Computed values

| compound | symmetry | case | theory | remark | result |
|---|---|---|---|---|---|
| amorphous ternary oxide containing gallium and zinc in a mole ratio of 1 to 1 | - | O atom (neighbours Ga at 1.81 Å (which has 4 O), Zn at 1.91 Å (4 O), Zn at 1.96 Å (4 O); 2.28 Å from the defect) at an O vacancy (charge +2; the missing O was bonded to 2 Ga and 1 Zn; nearest metals Ga at 2.0 Å, Ga at 2.1 Å, Zn at 2.1 Å, Ga at 2.2 Å and Ga at 3.2 Å), 1 eV broadening, energy scale calibrated to ZnO's measured peak | LAK with a full core hole on r2SCAN geometries | not checked against measurements; a learned potential made the glass; includes a lasting rearrangement of the glass | O K-edge XANES peak height (absolute cross section, peak 1 of 2) 1.08 Mb; O K-edge XANES peak height (absolute cross section, 2nd of 2 peaks) 0.44 Mb |
| Al₃Ir | #194 | freestanding (0001) thin film (t = 3.1 nm), 24 atomic layers, both faces Al-terminated and cut 1.32 Å above the next Al/Ir layer, 300 K, current along [11-20] | PBEsol on rescaled r2SCAN geometries | not checked against measurements | Sharvin conductance per unit width 12.6 G₀/nm; area-normalized ballistic conductance 0.316 ×10¹⁵ S/m²; ballistic conductance per unit area normalised by its bulk value 1.18; conductivity relative to bulk at the same constant relaxation time 1.23; ratio of majority-spin to total ballistic conductance 58 % |
| monolayer of Ga₂SSe₂ adopting the α-In₂Se₃ structure, layer sequence Se–Ga–Se–Ga–S from top to bottom | - | the polar form is the one with its fourfold metal below, in a form with the polarity reversed, on its own relaxed lattice | DFT-LDA | not checked against measurements; the gap closes away from the polar form, so it's sensitive to the k-mesh | energy difference ΔE with respect to the polar phase 31.92 meV per 5-atom cell |
| C dangling bond (backed by three Si) with added NH2 near the interface of Al2O3 on 4H-SiC(0001) | - | 1.1 Å into the 4H-SiC from interface 2, the C face, (000-1), of 4H-SiC against Al2O3 | hybrid DFT (HSE06) | one site in one model; the passivant also bonds to other atoms; its depth differs with its charge | total spin magnetization in charge state 0 0.00 Bohr magnetons |
| the gas-phase dissociative electron attachment e⁻ + P(NMe2)3 → P(NMe2)2⁻ + NMe2 | - | - | CCSD(T)//ωB97X-D3(BJ) | not checked against measurements | reaction threshold energy from thermochemistry at 0 K 2.37 eV |
| alpha-alumina | - | C_O-V_O pair, net spin 0 μB at charge 0 and 1 μB at charge -1 | DD-r2SCAN | a lower electronic state was found; such barriers missed their lab check, and real ones can be far lower | classical electron-capture energy barrier from the crossing of the configuration-coordinate curves, initial charge 0 1.19 eV; Marcus barrier for electron capture in charge state 0 1.15 eV |
| amorphous In-Ga-Zn oxide (In:Ga:Zn = 2:1:2) | - | In atom (neighbours O at 2.11, 2.13, 2.18, 2.20 and 2.24 Å; H at 1.90 Å; nearest metal Zn at 2.84 Å; 1.9 Å from the defect) at two interstitial H from a split H2 (charge 0; as one H on metal and a hydroxyl; the metals nearest to either H are In at 1.9 Å, Zn at 2.4 Å, Zn at 2.4 Å, Zn at 2.5 Å and Zn at 2.5 Å) | HSE06 ΔSCF on r2SCAN geometries | not checked against measurements; a learned potential made the glass | In 3d core-level binding energy shift relative to the In average in the defect-free film -0.47 eV |
| fully OH-covered Si-face 4H-SiC(0001) surface (one OH on each surface Si) | - | gain peak (mostly the O-H stretch of weakly hydrogen-bonded OH bonded to Si) in the infrared difference spectrum (after less before, reacting groups only, field normal to the surface, 20 cm-1 line width) of the step O-H* + Hf(NMe2)4 → O-Hf(NMe2)3* + HNMe2, 1.0 nm² cell | r2SCAN+rVV10 | not checked against measurements; an idealized termination; the product may have lower forms | IR intensity gain per cell, expressed as a single line of equal peak height 20 km/mol |
| platinum dialuminide | #225 | Mo diffusion by exchange with a vacancy, on Al's site, paired with a vacancy of Al | PBEsol on r2SCAN geometries | not checked against measurements; activation energies built on it missed their lab check | E_m (3D) 1.55 eV; maximum saddle-point energy of the dopant-moving jumps, with the lowest dopant–vacancy pair as zero 1.55 eV |
| 3C-gallium phosphide | - | Pt_Ga defect, in its lowest form at each charge | hybrid DFT (HSE06) | the spin is unsure; not checked against measurements | shift of the defect formation energy on -1.5% hydrostatic volume change, q = -1, Fermi level pinned at the valence band maximum -28 meV; shift of the defect formation energy on +1.5% hydrostatic volume change, q = -1, Fermi level pinned at the valence band maximum 26 meV; change in defect formation energy at -2% biaxial strain in the (001) plane, most favorable orientation, charge state -1, Fermi level at the VBM -295 meV; change in defect formation energy at +2% biaxial strain in the (001) plane, most favorable orientation, charge state -1, Fermi level at the VBM -397 meV; strain-induced shift in formation energy for the lowest-energy defect orientation, uniaxial stress along [110], -1% strain, q = -1, E_F = E_VBM -115 meV; strain-induced shift in formation energy for the lowest-energy defect orientation, uniaxial stress along [110], +1% strain, q = -1, E_F = E_VBM -99 meV |
| O at an interstitial site near the interface between (112̄0)-oriented 4H-SiC and its SiO₂ overlayer | - | 0.6 Å into the amorphous SiO2 from interface 1, bonded to 2 Si at charge +2, bonded to 2 Si at charge -2 | hybrid DFT (HSE06) | one site in one model; a metastable level; its rebonding leaves an atom further out short of a bond; not converged with the cell's size; its depth differs with its charge; this method missed its lab check | E(-1/-2) − E_V in terms of the 4H-SiC valence band edge 2.06 eV; (-1/-2) level below E_C of 4H-SiC 1.08 eV; thermodynamic transition level ε(-1/-2) relative to the valence band maximum of amorphous SiO₂ 4.45 eV; (-1/-2) charge transition level below the CBM of amorphous SiO₂ 3.02 eV |
| Cr adatom on Os(0001) | - | - | r2SCAN+rVV10 | functionals disagree on its spin | shortest distance to an Os atom at the most stable adsorption site 2.55 Å; z_ad − z_top(clean) at the lowest-energy site 1.97 Å; Bader charge q in the most favorable site 0.71 e; adatom local spin magnetic moment, magnitude, by Hirshfeld analysis at the energetically most favorable site 3.83 Bohr magnetons; ΔE_hcp-fcc -0.173 eV |